At the r2SCAN+rVV10 level, Sr3Ge2P4 [P2_1/c, no. 14] shows a Sr root mean square displacement (1D RMSD) at 0 K of 0.044 Å, a Ge root mean square displacement (1D RMSD) at 0 K of 0.041 Å and a P root mean square displacement (1D RMSD) at 0 K of 0.051 Å.
At the r2SCAN level, SnB5O7F3 [Cmc21] shows a rate of change of the top mode's frequency with pressure of 1.4 cm-1/GPa, a −∂ln ν/∂ln V for the topmost phonon mode of 0.03 and a bulk modulus of 37 GPa.
According to r2SCAN, CdZnSi2P4 [I-4, no. 82] has a rate of change of the top mode's frequency with pressure of 8.0 cm-1/GPa, a −∂ln ν/∂ln V for the topmost phonon mode of 1.44, a minimum mode Grüneisen parameter for frequencies at or above 50 cm-1 of -0.8 and a bulk modulus of 88 GPa.
At the r2SCAN+U and HSE06 level, ScV2O6 [Cm] shows a high-frequency dielectric constant of 5.07, an ionic dielectric constant of 73.1, an index of refraction (n) of 2.25, a refractive index anisotropy (Δn) of 0.258, an electronic zero-frequency reflectivity R(0) of 0.148 and an electronic part of the polarisability (αel) of 13.9 Å³ per formula unit.
At the HSE06 + SOC level, mobile electrons in Ca4P6N12S [I-43m, no. 217] shows a Seebeck coefficient (1e+18 cm⁻³ doping, 300 K) of -413 μV K⁻¹, a Seebeck coefficient (1e+19 cm⁻³ doping, 300 K) of -224 μV K⁻¹ and a Seebeck coefficient (1e+20 cm⁻³ doping, 300 K) of -71 μV K⁻¹.
At the r2SCAN level, Ba3Si6O9N4 [P3] (remark: signs depend on the cell's orientation) shows a piezoelectric stress constant (e11) of -0.02 C m⁻², a piezoelectric stress constant (e14) of 0.02 C m⁻², a piezoelectric stress constant (e15) of 0.21 C m⁻², a piezoelectric stress constant (e22) of -0.06 C m⁻², a piezoelectric stress constant (e31) of 0.00 C m⁻² and a piezoelectric stress constant (e33) of -0.23 C m⁻².
According to r2SCAN + SOC, mobile electrons in tungsten digermanide (WGe2) [Pnma, no. 62] (remark: The undoped crystal's own electrons and holes change the coefficient by 10 μV/K or more up to 10²⁰ per cm³ at 300 K, up to 10²¹ at 600 K and up to 10²¹ at 900 K, and the second set's often at heavier doping and lower temperature too. Those values, of which some even have their sign reversed, hang on the overlap, and on giving electrons and holes the same relaxation time. HSE06 gives these bands no gap) has a Seebeck coefficient (1e+18 cm⁻³ doping, 600 K) of 9 μV K⁻¹, a Seebeck coefficient (1e+19 cm⁻³ doping, 600 K) of 9 μV K⁻¹, a Seebeck coefficient (1e+20 cm⁻³ doping, 600 K) of 6 μV K⁻¹ and a Seebeck coefficient (1e+21 cm⁻³ doping, 600 K) of -32 μV K⁻¹.
At the r2SCAN level, Er(SeO3)Cl [Pnma] (at 600 K) shows a κ_lat (a axis) of 0.65 W/(m K), a κL,b of 1.8 W/(m K) and a phonon thermal conductivity parallel to c of 1.2 W/(m K).
According to r2SCAN, wurtzite-stannite Cu2CdGeS4 [Pmn21] (at 300 K) has a phonon thermal conductivity of 4.4 W/(m K), a lattice contribution to thermal conductivity in the isotopically pure limit of 4.4 W/(m K), a lattice contribution to the thermal conductivity with 100 nm grains of 2.0 W/(m K), a lattice heat diffusivity of 2.3 mm²/s, a CV per unit volume of 1.90 MJ/(m³ K) and a heat-capacity-weighted anharmonic phonon linewidth as a percentage of frequency of 2.7.
According to r2SCAN+U, ZnCoSnO4 [Imma, no. 74] has a vibrational Helmholtz energy A_vib at 50 K of 64 meV/atom, a vibrational Helmholtz energy A_vib at 100 K of 63 meV/atom, a vibrational Helmholtz energy A_vib at 200 K of 54 meV/atom, a vibrational Helmholtz energy A_vib at 298 K of 38 meV/atom, a vibrational Helmholtz energy A_vib at 600 K of -48 meV/atom and a vibrational Helmholtz energy A_vib at 1000 K of -218 meV/atom.
According to r2SCAN, the 3d core orbital of lanthanum in LaIr4B4 [P4_2/n, no. 86] (reference: fcc lanthanum, in space group 225) has a BE shift of 0.23 eV, an initial-state term of the binding energy shift ΔEB of -0.70 eV and a screening correction to the initial-state core-level shift of 0.93 eV.
At the r2SCAN level, La5InS8 [I-4] shows a Raman shift Δν̃ of the most intense peak of 240 cm-1, an area fraction of the most intense Raman line in per cent of 30, an absolute Raman efficiency of the dominant peak of 2100 ×10⁻⁹ per cm per sr, a sum of the scattering efficiencies of all Raman lines of 7100 ×10⁻⁹ per cm per sr and an average electronic permittivity εel of 8.24.
According to r2SCAN, hexagonal RbMgF3 [P63/mmc] has a Frohlich constant for electrons of 3.71, a polaronic binding energy of a conduction electron of 183 meV, an electron polaron effective mass of 1.1 mₑ and a mean polar LO phonon energy of 47 meV.
At the r2SCAN level, SrZnOSe [P6_3mc, no. 186] (remark: signs depend on the cell's orientation) shows an ionic contribution to the clamped EO tensor element r33 of 1.68 pm/V, an ionic contribution to the clamped EO tensor element r51 of 0.42 pm/V and an ionic contribution to the clamped EO tensor element r13 of 0.25 pm/V.
At the r2SCAN level, GdSiO [R-3m] shows a closest Gd–O contact distance of 2.28 Å and a minimum Si–Si interatomic distance of 2.41 Å.
According to r2SCAN, Sc2In [P6_3/mmc, no. 194] has a μ0M of 0.16 T and a spin polarisation at the Fermi level of 81 %.
According to r2SCAN, Ca2ScTaO6 [P2_1/m, no. 11] (at 300 K) has a cubic anharmonicity of the forces at classical thermal amplitudes as a percentage of the harmonic term of 15, a % of heat-carrying phonon scattering from 4ph processes of 11 and a coherence contribution to lattice thermal conductivity in percent of 14.
At the r2SCAN level, alpha-PbO2-type stannic oxide (at 300 K) shows a 50% thermal conductivity accumulation frequency of 81 cm-1 and a 90% thermal conductivity accumulation frequency of 217 cm-1.
According to r2SCAN+U, Y2CoTiO6 [P21/c] has a mean phonon frequency ⟨ω⟩ for Y atoms of 177 cm-1, a mean phonon frequency ⟨ω⟩ for Co atoms of 215 cm-1, a mean phonon frequency ⟨ω⟩ for Ti atoms of 323 cm-1 and a mean phonon frequency ⟨ω⟩ for O atoms of 417 cm-1.
At the r2SCAN+rVV10 level, Na3Tl3CaI8 [R-3m, no. 166] shows an rms displacement of Na along c at 298 K of 0.201 Å, an rms displacement of Na perpendicular to c at 298 K of 0.181 Å, an rms displacement of Tl along c at 298 K of 0.168 Å, an rms displacement of Tl perpendicular to c at 298 K of 0.199 Å, an rms displacement of Ca along c at 298 K of 0.163 Å and an rms displacement of Ca perpendicular to c at 298 K of 0.160 Å.
At the r2SCAN+U level, Mg14CoVO16 [P4/mmm] (at 300 K) shows a κ_lat (a axis) of 31 W/(m K), a κL,b of 31 W/(m K) and a phonon thermal conductivity parallel to c of 33 W/(m K).
According to r2SCAN, TlEuMo2O8 [P4/nnc, no. 126] (remark: without LO-TO splitting) has a highest-frequency Γ mode without LO–TO splitting of 925 cm-1.
At the HSE06 + SOC level, mobile holes (h⁺) in Ca2Pt3O8 [R-3m, no. 166] shows a Seebeck coefficient (1e+18 cm⁻³ doping, 900 K) of 773 μV K⁻¹, a Seebeck coefficient (1e+19 cm⁻³ doping, 900 K) of 574 μV K⁻¹, a Seebeck coefficient (1e+20 cm⁻³ doping, 900 K) of 376 μV K⁻¹ and a Seebeck coefficient (1e+21 cm⁻³ doping, 900 K) of 181 μV K⁻¹.
According to r2SCAN and PBEsol+U, Gd6IrO12 [R-3, no. 148] has a high-frequency dielectric constant of 6.60, an ionic dielectric constant of 14.9, an index of refraction (n) of 2.57, a refractive index anisotropy (Δn) of 0.069, an electronic zero-frequency reflectivity R(0) of 0.193 and an electronic part of the polarisability (αel) of 41.5 Å³ per formula unit.